{"formula": "SrCa2AgN", "sg": "P4/mmm", "xc": "r2SCAN+rVV10", "lightness (L*)": 54, "a* value": -1, "b*": -18, "CIELAB chroma": 18}